DFT results

DFT-r2SCAN predicts that Fe2RhAl4 (space group P2/m) has a shortest Fe–Al distance of 2.46 Å and a shortest Rh–Al distance of 2.51 Å.

DFT-r2SCAN gives Hf2ZrNiPd3As4 (space group Pm) a shortest Ni–As distance of 2.38 Å, a shortest Pd–As distance of 2.49 Å, a shortest Hf–As distance of 2.66 Å and a shortest Zr–As distance of 2.72 Å.

r2SCAN+rVV10 gives Tl3Ho3PaS8 (space group R-3m) a shortest Ho–S distance of 2.73 Å, a shortest Pa–S distance of 2.73 Å and a shortest Tl–S distance of 3.22 Å.

r2SCAN+rVV10 predicts that Na₃Sc₂UTe₆ (space group C2/m, #12) has a shortest Sc–Te distance of 2.96 Å, a shortest Na–Te distance of 3.10 Å and a shortest U–Te distance of 3.13 Å.

DFT-r2SCAN gives La₃Cu₃Ga (space group Cmcm, #63) a shortest Cu–Ga distance of 2.60 Å, a shortest Cu–Cu bond length of 2.61 Å and a shortest La–Cu distance of 3.00 Å.

r2SCAN+U gives quadruple perovskite PrCu₃Mn₄O₁₂ (space group Im-3, #204) a shortest Mn–O distance of 1.93 Å, a shortest Cu–O distance of 1.97 Å and a shortest Pr–O distance of 2.57 Å.

DFT-r2SCAN gives Sc₆GaSe₃S₂ (space group C2/m, #12) a shortest Sc–S distance of 2.59 Å, a shortest Sc–Ga distance of 2.64 Å and a shortest Sc–Se distance of 2.74 Å.

DFT-r2SCAN gives Li4DyHo3S8 (space group R-3m) a shortest Ho–S distance of 2.72 Å, a shortest Li–S distance of 2.72 Å and a shortest Dy–S distance of 2.73 Å.

DFT-r2SCAN gives Ti₃GeO (space group Cmcm, #63) a shortest Ti–O distance of 2.06 Å and a shortest Ti–Ge distance of 2.57 Å.

DFT-r2SCAN gives Sc₂FeGe₂ (space group Pbam, #55) a shortest Fe–Ge distance of 2.53 Å and a shortest Sc–Ge distance of 2.71 Å.

r2SCAN+rVV10 gives KAg₂CeCl₈ (space group P-1, #2) a shortest Ag–Cl distance of 2.45 Å, a shortest Ce–Cl distance of 2.62 Å and a shortest K–Cl distance of 3.12 Å.

r2SCAN+rVV10 predicts that Cs₂Np₂S₅ (space group Cmce, #64) has a shortest Np–S distance of 2.70 Å and a shortest Cs–S distance of 3.45 Å.

r2SCAN+rVV10 predicts that Cs₂CeBr₄Cl₂ (space group C2/m, #12) has a shortest Ce–Cl distance of 2.61 Å, a shortest Ce–Br distance of 2.78 Å and a shortest Cs–Cl distance of 3.70 Å.

r2SCAN+U+rVV10 gives Tl₂WBr₄Cl₂ (space group C2/m, #12) a shortest W–Cl distance of 2.37 Å, a shortest W–Br distance of 2.53 Å and a shortest Tl–Cl distance of 3.33 Å.

r2SCAN+rVV10 gives TlCuAsSe₃ (space group P2₁/m, #11) a shortest Cu–Se distance of 2.41 Å, a shortest As–Se distance of 2.52 Å and a shortest Tl–Se distance of 3.24 Å.

DFT-r2SCAN predicts that BaNi₂SbAs (space group I4mm, #107) has a shortest Ni–As distance of 2.34 Å, a shortest Ni–Sb distance of 2.50 Å and a shortest Ba–As distance of 3.51 Å.

DFT-r2SCAN predicts that Y₄W₂Ge₃C₃ (space group C2/c, #15) has a shortest W–C distance of 2.11 Å, a shortest Y–C distance of 2.45 Å and a shortest Ge–Ge bond length of 2.56 Å.

DFT-r2SCAN predicts that Li₃AuHg₂In₃ (space group P-62m, #189) has a shortest Au–In distance of 2.84 Å, a shortest Hg–In distance of 2.87 Å and a shortest Li–Au distance of 2.96 Å.

DFT-r2SCAN gives NiPt₁₅Zn₄ (space group P4/mmm, #123) a shortest Ni–Pt distance of 2.72 Å, a shortest Pt–Pt bond length of 2.72 Å and a shortest Pt–Zn distance of 2.74 Å.

DFT-r2SCAN predicts that Pd₈AsP₂ (space group Cm, #8) has a shortest Pd–P distance of 2.37 Å and a shortest Pd–As distance of 2.55 Å.

DFT-r2SCAN gives Mg4TaPd15 (space group P4/mmm) a shortest Pd–Pd bond length of 2.74 Å, a shortest Ta–Pd distance of 2.74 Å and a shortest Mg–Pd distance of 2.77 Å.

r2SCAN+rVV10 gives cesium sodium lanthanum chloride (Cs₂NaLaCl₆) (space group C2/m, #12) a shortest Na–Cl distance of 2.71 Å, a shortest La–Cl distance of 2.76 Å and a shortest Cs–Cl distance of 3.53 Å.

r2SCAN+rVV10 predicts that KIn₄I₅ (space group I4/m, #87) has a shortest In–I distance of 3.44 Å and a shortest K–I distance of 3.45 Å.

r2SCAN+U gives LiTiSi₂O₆ clinopyroxene (space group C2/c, #15) a shortest Si–O distance of 1.60 Å, a shortest Ti–O distance of 1.97 Å and a shortest Li–O distance of 2.02 Å.